{"compound": "(100) Mg2 N4 Si1 Sn1 surface", "space_group": "I-4", "system": "4.7-Å-thick slab", "method": "HSE", "calculated band gap [eV]": 1.78}
{"compound": "(110) rock-salt zirconium mononitride surface", "system": "14.5-Å-thick slab", "method": "GGA-PBE", "calculated band gap [eV]": 0.00, "experimental value": "bulk ZrN (NaCl type, Fm-3m): band gap = 0 eV (a metal, no gap)"}
{"compound": "Al3 Ga2 In1 P6", "space_group": "Cm", "method": "GW (G0W0 from PBE)", "calculated band gap [eV]": 2.14}
{"compound": "NaCl-type yttrium antimonide", "method": "HSEsol", "remark": "doubtful: the step to a band edge, which was taken from another method's bands, may not hold here", "calculated band gap [eV]": 0.00}